Calculated properties

Cd$_{2}$HgZn$_{2}$Te$_{5}$ [Cm], neutral Zn vacancy (site 1 of 2), 30-atom supercell by EV93 => calculated widest gap near the Fermi level 0.858 eV, calculated gap between filled and empty levels 0.000 eV
ordered PbS0.25Se0.25Te0.5 (010) surface [Cm], slab thickness = 8.8 Å by PBEsol => mean distance to the nearest neighbour 2.861 Å, distance between the film's outermost nuclei 7.091 Å, shortest distance between two atoms 2.734 Å
InSe3 [P1], sheet, 1 layer by rVV10 => ionization potential 5.1 eV
Cs$_{2}$SnCl$_{2}$At$_{2}$ [I4/mmm], Br substitutional on Cl, 1 out of 10 by r²SCAN+SOC (remark: doubtful: it includes the strain energy of another functional's geometry) => substitution energy 0.3 eV
BaAu$_{2}$BiSb [P4/nmm], (100) slab, 4.9-Å-thick slab by LDA => surface energy 0.8 J/m²
Sr$_{3}$SeF$_{3}$ [R$\bar{3}$] by GW (G₀W₀@PBEsol) => calculated widest gap near the Fermi level 2.155 eV, calculated gap between filled and empty levels 1.777 eV
Sc$_{3}$AuAl$_{2}$ [P4/mmm] by r²SCAN => formation energy -0.6 eV per atom
Ba$_{3}$ZrFe$_{2}$O$_{9}$ [P$\bar{3}$m1] by LDA+U (remark: doubtful: the moment doesn't fit the electron count, so bands are partly filled on this k-mesh) => calculated widest gap near the Fermi level 0.667 eV, calculated gap between filled and empty levels 0.000 eV
HfAuCu4 [F-43m], neutral Au vacancy, 24-atom cell, from the pure elements by r²SCAN-L (remark: doubtful: it includes the strain energy of another functional's geometry) => formation energy 2.5 eV
MgIn$_{2}$Ga$_{2}$ [P4/mbm], (100) slab, 10.8-Å-thick slab by PET-MAD-S 1.6 (machine-learned potential) => surface energy 0.6 J/m²
Nb2CrMn [Fm-3m], (110) surface, 6.5 Å film by PBEsol => net magnetic moment 0.5 μB per atom
Hg3SSe2 [Cc], (010) surface, 6.4 Å film by PBEsol => electron affinity 4.6 eV